Simulation summary

Calculations on orthorhombic antimony sulfide iodide (space group Pnma) with r2SCAN+rVV10 yield an antimony 5s occupation number per atom of 1.9, a centre of gravity of the occupied Sb 5s states with respect to the top of the valence band of -8.13 eV, an antimony 5p occupation number per atom of 2.4, a sulfur 3p occupation number per atom of 4.5, a centre of gravity of the occupied S 3p states with respect to the top of the valence band of -2.78 eV and an iodine 5p occupation number per atom of 5.2. Calculations on orthorhombic CuGeF$_5$ (space group Immm) with r2SCAN yield a fluorine 2p occupation number per atom of 5.4 and a centre of gravity of the occupied F 2p states with respect to the top of the valence band of -7.02 eV. Calculations on monoclinic RbLuAs$_2$S$_7$ (space group C2) with r2SCAN+rVV10 yield a rubidium 4p occupation number per atom of 6.0, a centre of gravity of the occupied Rb 4p states with respect to the top of the valence band of -9.95 eV, a lutetium 5d occupation number per atom of 1.8, a lutetium 4f occupation number per atom of 14, a centre of gravity of the occupied Lu 4f states with respect to the top of the valence band of -3.50 eV and an arsenic 4s occupation number per atom of 1.4. With r2SCAN, we obtain for hexagonal ZrTi$_6$Sb$_6$ (space group P6/mmm) an antimony 5p occupation number per atom of 3.6 and an occupied Sb 5p band center relative to the Fermi level of -3.85 eV. Calculations on tetragonal Ti$_4$NiGe$_3$ (space group I4/mcm) with r2SCAN yield a germanium 4p occupation number per atom of 3.2 and an occupied Ge 4p band center relative to the Fermi level of -3.56 eV. With r2SCAN, we obtain for cubic LiNbOsAl (space group F-43m) a niobium 4d occupation number per atom of 4.3, an occupied Nb 4d band center relative to the Fermi level of -2.12 eV, an osmium 5d occupation number per atom of 7.1, an occupied Os 5d band center relative to the Fermi level of -2.45 eV, an aluminum 3p occupation number per atom of 2.4 and an occupied Al 3p band center relative to the Fermi level of -2.72 eV. Calculations on Ba2LaAsO6 (space group Fm-3m) with r2SCAN yield a barium 5p occupation number per atom of 5.9, a centre of gravity of the occupied Ba 5p states with respect to the top of the valence band of -10.98 eV, a lanthanum 5d occupation number per atom of 1.5, a centre of gravity of the occupied La 5d states with respect to the top of the valence band of -2.77 eV, a lanthanum 4f occupation number per atom of 0.3 and a centre of gravity of the occupied La 4f states with respect to the top of the valence band of -1.59 eV. With r2SCAN, we obtain for tetragonal Ca$_2$RuCu$_3$Ge$_4$ (space group P-4m2) a germanium 4p occupation number per atom of 3.3 and an occupied Ge 4p band center relative to the Fermi level of -3.37 eV. Calculations on orthorhombic Cs$_2$CrTiS$_4$ (space group Fddd) with r2SCAN+rVV10 yield a cesium 5p occupation number per atom of 6.0, a centre of gravity of the occupied Cs 5p states with respect to the top of the valence band of -8.93 eV, a chromium 3d occupation number per atom of 4.8, a centre of gravity of the occupied Cr 3d states with respect to the top of the valence band of -2.22 eV, a titanium 3d occupation number per atom of 2.7 and a sulfur 3p occupation number per atom of 4.8. Calculations on tetragonal ScRhBi$_2$ (space group P4/nmm) with r2SCAN yield a scandium 3d occupation number per atom of 1.8, an occupied Sc 3d band center relative to the Fermi level of -2.18 eV, a rhodium 4d occupation number per atom of 8.5, an occupied Rh 4d band center relative to the Fermi level of -2.67 eV, a bismuth 6s occupation number per atom of 1.8 and an occupied Bi 6s band center relative to the Fermi level of -11.29 eV. With r2SCAN+U+rVV10, we obtain for Mg2CrI6 (space group C2/m) a chromium 3d occupation number per atom of 4.7, a centre of gravity of the occupied Cr 3d states with respect to the top of the valence band of -1.94 eV, an iodine 5p occupation number per atom of 5.5 and a centre of gravity of the occupied I 5p states with respect to the top of the valence band of -2.72 eV. With r2SCAN, we obtain for orthorhombic LaYAlSi (space group Amm2) a lanthanum 5d occupation number per atom of 2.3, an occupied La 5d band center relative to the Fermi level of -1.66 eV, a lanthanum 4f occupation number per atom of 0.1, an occupied La 4f band center relative to the Fermi level of -1.40 eV, an yttrium 4d occupation number per atom of 1.9 and an occupied Y 4d band center relative to the Fermi level of -1.75 eV.